First-principles data

Compound & Case & Theory & Remark & Result \\
\hline
adsorbed CHC(C)O on Mo(111) & - & rev-vdW-DF2 & - & adsorbate net charge from Bader charge analysis -2.21 e; ΔΦ (after minus before adsorption) at one adsorbate per 1.2 nm² 0.02 eV; highest harmonic wavenumber of the adsorbate 2990 cm⁻¹ \\
NH2NH adsorbed on Ru(10-11) & - & rev-vdW-DF2 & - & adsorbate net charge from Bader charge analysis -0.26 e; ΔΦ (after minus before adsorption) at one adsorbate per 0.93 nm² -1.12 eV; highest harmonic wavenumber of the adsorbate 3375 cm⁻¹ \\
acetone adsorbed on amorphous SiO2 with 2.1 OSiMe3 and 2.1 OH per nm² & molecularly adsorbed at 0.69 per nm² & r2SCAN+rVV10 & distant slab atoms move, so it may depend on the cell's size; one small patch, and a learned potential made the glass; the surface is metastable, as it has a lower form; at best metastable, as a reacted form is lower in r2SCAN+rVV10 & Q_Bader(adsorbate), net 0.04 e; ΔE_vac on adsorption -0.34 eV \\
adsorbed CH₃NHC on Rh(111) & - & rev-vdW-DF2 & - & adsorbate net charge from Bader charge analysis -0.06 e; ΔΦ (after minus before adsorption) at one adsorbate per 1.01 nm² -0.98 eV; highest harmonic wavenumber of the adsorbate 3440 cm⁻¹ \\